Formula & Symmetry & Functional & Result \\
\hline
orthorhombic Ba$_2$VSe$_3$F$_2$ & Pnma & r2SCAN meta-GGA & local magnetic moment on V 1.08 μ_B \\
triclinic AgCu$_2$NiCl$_6$ & P$\bar{1}$ & r2SCAN+U & local magnetic moment on Ag -0.07 μ_B; local magnetic moment on Cu -0.26 μ_B; local magnetic moment on Ni 1.66 μ_B \\
rhombohedral Rb$_2$CoNp$_3$O$_{12}$ & R$\bar{3}$m & r2SCAN meta-GGA & local magnetic moment on Co -0.05 μ_B \\
trigonal Li$_3$MoCl$_6$ & P$\bar{3}$1c & r2SCAN+U & local magnetic moment on Mo 2.15 μ_B \\
orthorhombic RbZnPuSe$_3$ & Cmcm & r2SCAN+rVV10 & local magnetic moment on Pu 4.83 μ_B \\
ThMn12-type ZrFe$_{12}$ & I4/mmm & r2SCAN meta-GGA & local magnetic moment on Zr -0.77 μ_B \\
Yb6NpO12 & R-3 & r2SCAN meta-GGA & local magnetic moment on Yb 0.91 μ_B; local magnetic moment on Np 1.02 μ_B \\
orthorhombic VCr$_2$Ga & Ama2 & r2SCAN meta-GGA & local magnetic moment on V -1.79 μ_B; local magnetic moment on Ga -0.03 μ_B \\